{"compound": "non-crystalline Al2O3 with 7.2 surface OH groups per square nanometer", "system": "MoOCl4 adsorbed on a full inhibitor layer of bis(dimethylamino)dimethylsilane (bound by SiMe2(NMe2)2 + H* → SiC4H12N* + C2H7N; 1.8 per nm²), 1.11 nm² cell, gas at 10 Pa", "method": "transition-state theory on rev-vdW-DF2//r2SCAN+rVV10", "remark": "not checked against measurements; one patch of a glass that a learned potential made; the slab has a lower form; with estimated vibrations", "log10 of the fractional coverage of physisorbed or chemisorbed intact molecules in equilibrium with the gas at 400 °C, not counting reactions": -8.5}
{"compound": "methylated a-SiO2 slab modeling SiOCH, bearing 2.8 Si-CH3 groups and 1.4 OH groups per nm²", "system": "bis(ethylcyclopentadienyl)ruthenium adsorbed on a full inhibitor layer of (tert-butyl)(dimethylamino)dimethylsilane (bound by SiMe2(tBu)(NMe2) + H* → SiC6H15* + C2H7N; 0.7 per nm²), 1.45 nm² cell, gas at 10 Pa", "method": "transition-state theory on optB88-vdW//r2SCAN+rVV10", "remark": "not checked against measurements; one patch of a glass that a learned potential made; the slab may have a lower form; with estimated vibrations", "log10 of the fractional coverage of physisorbed or chemisorbed intact molecules in equilibrium with the gas at 250 °C, not counting reactions": -4.7}
{"compound": "pristine Cu(111)", "system": "tetrakis(dimethylamido)hafnium adsorbed on a full inhibitor layer of methanethiol (bound by MeSH → CH3S* + ½ H2; 6.1 per nm²), less one molecule per cell,, 1.48 nm² cell, gas at 10 Pa", "method": "transition-state theory on rev-vdW-DF2//r2SCAN+rVV10", "remark": "not checked against measurements; the inhibitors move aside, over an unknown barrier; with estimated vibrations", "log10 of the fractional coverage of physisorbed or chemisorbed intact molecules in equilibrium with the gas at 250 °C, not counting reactions": -16.1}
{"compound": "bare Mo(110)", "system": "hexamethyldisilazane adsorbed, 1.12 nm² cell, gas at 10 Pa", "method": "transition-state theory on optB88-vdW//r2SCAN+rVV10", "remark": "not checked against measurements", "log10 of the fractional coverage of physisorbed or chemisorbed intact molecules in equilibrium with the gas at 250 °C, not counting reactions": -6.5}
{"compound": "non-crystalline HfO2 with 6.7 surface OH groups per square nanometer", "system": "bis(cyclopentadienyl)dimethylhafnium adsorbed on a full inhibitor layer of acetylacetone (enol) (bound by Hacac + OH* → C5H7O2* + H2O; 3.3 per nm²), less one molecule per cell,, 1.19 nm² cell, gas at 10 Pa", "method": "transition-state theory on rev-vdW-DF2//r2SCAN+rVV10", "remark": "not checked against measurements; one patch of a glass that a learned potential made; with estimated vibrations", "log10 of the fractional coverage of physisorbed or chemisorbed intact molecules in equilibrium with the gas at 250 °C, not counting reactions": -9.6}
{"compound": "non-crystalline Ta2O5 with 4.7 surface OH groups per square nanometer", "system": "MoCl5 adsorbed on a full inhibitor layer of ethanol (bound by EtOH + OH* → C2H5O* + H2O; 4.7 per nm²), 1.27 nm² cell, gas at 10 Pa", "method": "transition-state theory on r2SCAN+rVV10", "remark": "not checked against measurements; it binds more strongly between the inhibitors; one patch of a glass that a learned potential made; rates may be too high at low temperature; the slab has a lower form; with estimated vibrations", "log10 of the fractional coverage of physisorbed or chemisorbed intact molecules in equilibrium with the gas at 400 °C, not counting reactions": -9.4}
{"compound": "amorphous MoO3, OH coverage 4.1 nm⁻² (native MoOx model)", "system": "tetrakis(dimethylamido)molybdenum adsorbed, 1.46 nm² cell, gas at 10 Pa", "method": "transition-state theory on HSE06-D3(BJ)//r2SCAN+rVV10", "remark": "not checked against measurements; one patch of a glass that a learned potential made", "log10 of the fractional coverage of physisorbed or chemisorbed intact molecules in equilibrium with the gas at 250 °C, not counting reactions": 0.0}
{"compound": "pristine W(110)", "system": "HfCl4 adsorbed on a full inhibitor layer of tris(dimethylamino)(methyl)silane (bound by SiMe(NMe2)3 → SiC5H15N2* + C2H6N*; 1.3 per nm²), less one molecule per cell,, 1.48 nm² cell, gas at 10 Pa", "method": "transition-state theory on rev-vdW-DF2//r2SCAN+rVV10", "remark": "not checked against measurements; with estimated vibrations", "log10 of the fractional coverage of physisorbed or chemisorbed intact molecules in equilibrium with the gas at 250 °C, not counting reactions": 0.0}
{"compound": "(110)-oriented silicon terminated with one hydrogen per topmost surface atom", "system": "methylsilane adsorbed, 1.25 nm² cell, gas at 10 Pa", "method": "transition-state theory on r2SCAN+rVV10", "remark": "not checked against measurements", "log10 of the fractional coverage of physisorbed or chemisorbed intact molecules in equilibrium with the gas at 250 °C, not counting reactions": -9.1}
{"compound": "AlN(0001) surface terminated by NH2 on three quarters of the top Al and by NH3 on the remaining quarter", "system": "bis(dimethylamino)dimethylsilane adsorbed, 1.00 nm² cell, gas at 10 Pa", "method": "transition-state theory on r2SCAN+rVV10", "remark": "not checked against measurements; the polar slab has an unscreened field", "log10 of the fractional coverage of physisorbed or chemisorbed intact molecules in equilibrium with the gas at 250 °C, not counting reactions": -8.6}
{"compound": "NH2/NH-terminated amorphous Si3N4 (4.3 NH2/nm², 4.3 NH/nm²)", "system": "MoCl5 adsorbed on a full inhibitor layer of pivalic acid (bound by tBuCOOH + NH2* → C5H9O2* + NH3; 3.4 per nm²), less one molecule per cell,, 1.16 nm² cell, gas at 10 Pa", "method": "transition-state theory on HSE06-D3(BJ)//r2SCAN+rVV10", "remark": "not checked against measurements; one patch of a glass that a learned potential made; the slab has a lower form; with estimated vibrations", "log10 of the fractional coverage of physisorbed or chemisorbed intact molecules in equilibrium with the gas at 400 °C, not counting reactions": -6.4}
{"compound": "bare TiN(100)", "system": "tricarbonyl(1,3-cyclohexadiene)ruthenium adsorbed on a full inhibitor layer of acetylacetone (enol) (bound by Hacac → C5H7O2* + ½ H2; 3.4 per nm²), less one molecule per cell,, 1.78 nm² cell, gas at 10 Pa", "method": "transition-state theory on r2SCAN+rVV10", "remark": "not checked against measurements; its electronic state is in doubt; with estimated vibrations", "log10 of the fractional coverage of physisorbed or chemisorbed intact molecules in equilibrium with the gas at 250 °C, not counting reactions": -10.6}
{"compound": "pristine Ru(0001)", "system": "bis(ethylcyclopentadienyl)ruthenium adsorbed on a full inhibitor layer of hexamethyldisilazane (bound by SiMe3(NHSiMe3) → Si2C6H18N* + ½ H2; 1.9 per nm²), 1.57 nm² cell, gas at 10 Pa", "method": "transition-state theory on optB88-vdW//r2SCAN+rVV10", "remark": "not checked against measurements; with estimated vibrations", "log10 of the fractional coverage of physisorbed or chemisorbed intact molecules in equilibrium with the gas at 250 °C, not counting reactions": -6.4}
{"compound": "OH-terminated a-WO3 (4.1 OH/nm²) as a model for tungsten native oxide", "system": "bis(ethylcyclopentadienyl)ruthenium adsorbed on a full inhibitor layer of acetic acid (bound by AcOH + OH* → C2H3O2* + H2O; 3.4 per nm²), 1.46 nm² cell, gas at 10 Pa", "method": "transition-state theory on r2SCAN+rVV10", "remark": "not checked against measurements; may be too low, as electrons probably enter the slab's coarsely sampled conduction band; one patch of a glass that a learned potential made; with estimated vibrations", "log10 of the fractional coverage of physisorbed or chemisorbed intact molecules in equilibrium with the gas at 250 °C, not counting reactions": -6.6}